oxygen interstitial (O_i) in low-density amorphous InGaZnO4, density 5.24 g/cc, at a site where it rests at charge 0 as a peroxide ion, with O bonded to Ga at 1.93 Å, In at 2.14 Å, and O bonded to In at 2.24 Å, Zn at 2.31 Å, In at 2.31 Å by DFT (r2SCAN) (remark: a learned potential made the glass; not checked against measurements, and a related check on crystals missed; one site in one model) -> (0/2−) CTL above the VBM 0.64 eV